Calculated properties

amorphous SiO2 with 4.1 OH per nm², etch step (*O)3Si(OH) + COF2(g) → (*O)3SiF + COF(OH)(g) (COF2 replacing OH), at a site where one Si atom starts bonded to O at 1.59, O at 1.61, O at 1.64, O at 1.65 Å, 1.45 nm² cell by r²SCAN+rVV10 (remark: not checked against measurements; one patch of a glass that a learned potential made; one site of one small amorphous model; the surface is metastable, as it has a lower form) => energy of adsorption before the reaction step (negative if bound) -0.52 eV, ΔE_r from isolated reactants to desorbed products -0.72 eV, ΔE from separated reactants to adsorbed products, prior to desorption -1.13 eV, E_des of the gaseous product 0.41 eV
a-InGaZnO4 at a low density of 4.75 g/cm³, Zn atom (bonded to 4 O; 3.51 Å from the defect) at interstitial H (charge -1; as H on metal; nearest metals Ga at 1.6 Å, Ga at 3.3 Å, Zn at 3.5 Å, Zn at 3.5 Å and Ga at 3.6 Å) by HSE06 on r²SCAN geometries (remark: such values missed their lab check; a learned potential made the glass; usually not the lowest form at this charge; includes a lasting rearrangement of the glass) => electric quadrupole interaction constant C_Q(⁶⁷Zn) 18.3 MHz
SiH3N(CH3)2* → N(CH3)2* + SiH3* on Si-terminated PtSi(011) (lattice parameters b < a < c) by optB88-vdW//rev-vdW-DF2 (remark: not checked against measurements) => energy of reaction with all species adsorbed separately -0.66 eV
amorphous HfO2 with 6.7 OH/nm², 3-hexyne adsorbed, supercell area of 1.19 nm² by transition-state theory on optB88-vdW//r²SCAN+rVV10 (remark: not checked against measurements; one patch of a glass that a learned potential made) => Arrhenius E_a for molecular desorption at 250 °C 0.90 eV, log10(k_des/s⁻¹) for molecular desorption at 150 °C 6.2, log10(k_des/s⁻¹) for molecular desorption at 250 °C 8.3, log10(k_des/s⁻¹) for molecular desorption at 350 °C 9.6, log10(k_des/s⁻¹) for molecular desorption at 450 °C 10.6